Computed values

Q: What does rev-vdW-DF2 give for the surface reaction cyclo[CCH2CH2CHCCHCH2CH](ads) → cyclo[CCCH2CH2CCHCH2CH](ads) + H(ads) on Ir(111) (remark: this method missed its lab check)?
A: The E_TS − E_IS, with the adsorbed reactant as initial state is 0.32 eV.

Task: estimate the rev-vdW-DF2 result for solid Rh(C7H9O2)3 (C7H9O2 has SMILES CC(=O)C1=C([O-])CCC1) (molecular solid in P21/c, primitive cell of 4 formula units, assumed to pack like the corresponding aluminum compound).
Answer: ρ 1.671 g/cm³ and unit cell dimension along the unique axis 15.504 Å

Q: What does HSE06 on r²SCAN+rVV10 geometries give for rock salt AlN with Hf on 18.8% of the cation sites and compensating vacancies on 6.25% of the cation sites (stress-free, one quasi-random Al36Hf9N48 cell) (remark: not checked against measurements)?
A: The E_VBM − E_VBM(wurtzite), aligned at the anions is 0.02 eV and the CBM relative to wurtzite CBM (aligned at the anions) is -0.71 eV.

Task: estimate the r2SCAN result for a Ga atom (bonded to 4 O; 3.01 Å from the defect) at an O vacancy (charge +2; the missing O was bonded to 2 Ga and 1 Zn; nearest metals Ga at 2.3 Å, Zn at 2.6 Å, Ga at 3.0 Å, Ga at 3.4 Å and Zn at 3.4 Å) in non-crystalline InGaZnO4 (remark: such values missed their lab check; a learned potential made the glass; the sign means little, as η is near 1).
Answer: C_Q (e²qQ/h) of ⁷¹Ga 15.8 MHz and asymmetry η_Q of the quadrupole coupling tensor 0.93

Q: What does scalar-relativistic r²SCAN give for an isolated pair of neutral H and Te atoms (lowest electronic state found, head-on collision, by centre-of-mass energy) (remark: not checked against measurements)?
A: The internuclear separation at closest approach for E = 1 eV is 1.193 Å, the internuclear separation at closest approach for E = 3 eV is 1.123 Å, the internuclear separation at closest approach for E = 10 eV is 0.977 Å, the internuclear separation at closest approach for E = 30 eV is 0.781 Å, the internuclear separation at closest approach for E = 100 eV is 0.540 Å and the internuclear separation at closest approach for E = 300 eV is 0.3594 Å.

Q: What does r2SCAN give for Mn at the coincidence interface of Cu(111) with Al-terminated α-Al2O3(0001) (most stable site, one solute atom per 0.72 nm², matched at 13:4 surface cells, rotated by 13.9°, Al2O3 strained by -4.2% and -4.2%) (remark: an idealized interface, with no sites tried inside the Al2O3)?
A: The distance from the Mn solute to the nearest O atom is 2.00 Å, the distance from the Mn solute to the nearest Cu atom is 2.34 Å, the distance from the Mn solute to the nearest Al atom is 2.73 Å, the Bader charge on the Mn solute atom is 1.10 e, the on-site moment of the Mn solute by Hirshfeld population analysis is 4.08 μ_B and the V_Voronoi of the Mn solute is 12.1 Å^3.

Task: estimate the ωB97M-V//ωB97X-D3(BJ) result for the gas-phase dissociation GeMeBr⁻ → GeMe + Br⁻ (remark: not checked against measurements).
Answer: 0 K dissociation energy 1.36 eV

Q: What does r²SCAN+rVV10 give for the removal of one surface atom as GeCl4(g) on initially bare Si0.5Ge0.5(100), with buckled dimers (p(2×2)), after adsorbing 4.9 HCl per nm² (surface area of 1.23 nm² per cell) (remark: not checked against measurements; a rebuilt layer, which a real surface needn't reach; an upper bound; one random arrangement of the alloy)?
A: The lowest removal energy found among the sites, with any ligands supplied by the surface is 4.64 eV.

Q: What does transition-state theory on optB88-vdW//r²SCAN+rVV10 give for the reaction O-H* + MoO2Cl2 → O-MoO2Cl* + HCl at a full inhibitor layer of ethanol (bound by EtOH + OH* → C2H5O* + H2O; 5.4 per nm²), less one molecule per cell, on a-Al2O3 with an OH site density of 7.2 sites/nm² (A = 1.11 nm², P = 10 Pa) (remark: not checked against measurements; one patch of a glass that a learned potential made; the slab has a lower form; with estimated vibrations)?
A: The log10(net TOF / s⁻¹) at 250 °C, without competing reactions is 2.7, the log10(net TOF / s⁻¹) at 400 °C, without competing reactions is 1.8 and the log10(net TOF / s⁻¹) at 550 °C, without competing reactions is 1.3.

Q: What does HSE06-D3//r²SCAN+rVV10 give for HF adsorbed on bare hexagonal La2O3(0001) (coverage 0.83 per nm², reacted: split into F (on La) and H (on O), 1 F-H bond opened) (remark: not checked against measurements)?
A: The energy change on reactive adsorption of the gas-phase molecule (negative if exothermic) is -1.55 eV.

Q: What does r2SCAN give for the complex formed by a C dopant on an O site and a N dopant on an O site in monoclinic hafnium oxide (defect charge +3, O site with CN = 3, host d(O–Hf) = 2.04–2.14 Å) (remark: such values missed their lab check)?
A: The initial-state chemical shift of the oxygen 1s binding energy for one atom 3.5 Å from the centre of the defect, referenced to the perfect lattice is 0.90 eV, the initial-state chemical shift of the oxygen 1s binding energy for one atom 3.6 Å from the centre of the defect, referenced to the perfect lattice is 0.68 eV, the initial-state chemical shift of the oxygen 1s binding energy for one atom 3.7 Å from the centre of the defect, referenced to the perfect lattice is 0.90 eV and the initial-state chemical shift of the oxygen 1s binding energy for one atom 3.9 Å from the centre of the defect, referenced to the perfect lattice is 1.06 eV.

Task: estimate the r2SCAN result for a freestanding [001]-oriented nanowire, 1.07 nm in diameter, of nickel monosilicide (NiSi) in Pnma (42 atoms per unit cell, composition Ni21Si21) (remark: partly reconstructed from the ideal cut).
Answer: average bond length change upon relaxation from the ideal cut -0.1 % and maximum wire width measured from nucleus to nucleus 10.6 Å